| Crystal | Space group | System | Theory | Remark | Solution enthalpy referenced to the pure solute element [eV] |
|---|---|---|---|---|---|
| Zr5Te4 | I4/m | dilute solid solution of copper | DFT (r2SCAN) | it replaces Zr; with a chemical potential of -0.33 eV for the replaced atom | 0.98 |
| η-carbide-type Ti3Cu3O | - | dilute solid solution of hafnium | DFT (r2SCAN) | it replaces Ti; with a chemical potential of -0.38 eV for the replaced atom | -0.22 |